First-principles data

| formula | space group | system | theory | remark | result | observed |
|---|---|---|---|---|---|---|
| Hg2CdMgSe4 | P-1, no. 2 | (010) in-plane biaxial strain of +2.4%, no out-of-plane cell relaxation | r2SCAN | - | hole mass (harmonic mean over directions) 0.837 m_e; energy relative to the unstrained cell 4.384 meV/atom; mean in-plane stress, positive in tension 1.113 GPa | - |
| Sc2NbVO8 | Amm2 | - | PBEsol | doubtful | hole mass (harmonic mean over directions) 2.171 m_e | - |
| CdS | R3m | -3% uniaxial strain along [1-100] | LDA | - | hole mass (harmonic mean over directions) 0.326 m_e; energy relative to the unstrained cell 3.216 meV/atom; uniaxial stress, positive in tension -1.396 GPa | unstrained CdS (phase not stated): hole mass 0.8 m_e (weighted average) |
| Zn2BeSe2Te | P3m1, no. 156 | (10-10) plane strained biaxially by +1.5% | TM | - | hole mass (harmonic mean over directions) 0.325 m_e | - |
| AlB4N5 | Imm2 | - | r2SCAN | doubtful | hole mass (harmonic mean over directions) 0.746 m_e | - |
| InLuCl6 | C2/c, no. 15 | - | r²SCAN+D3(BJ) | doubtful | hole mass (harmonic mean over directions) 1.474 m_e | - |
| AuNaCaGeS4 | C2, no. 5 | (010) in-plane biaxial strain of -4.5%, no out-of-plane cell relaxation | PBEsol | - | hole mass (harmonic mean over directions) 0.782 m_e; mean in-plane stress, positive in tension -5.533 GPa | - |
| GaAl2ScN4 | Cmmm, no. 65 | - | PBEsol | - | hole mass (harmonic mean over directions) 0.591 m_e | - |
| Sn3S2Se4 | P3m1, no. 156 | - | r²SCAN+D3(BJ) | - | hole mass (harmonic mean over directions) 0.636 m_e; energy relative to the P-3m1 order with 33% unlike pairs -0.272 meV/atom | - |
| RuO4 | C2/c, no. 15 | - | rev-vdW-DF2 | doubtful | hole mass (harmonic mean over directions) 4.449 m_e | - |
| LuLiCs2I6 | Fm-3m, no. 225 | - | r2SCAN | doubtful | hole mass (harmonic mean over directions) 0.908 m_e | - |
| Pb3O4 | Pbam, no. 55 | under uniaxial strain of -0.5% in the [100] direction | optB88-vdW | - | hole mass (harmonic mean over directions) 0.535 m_e | - |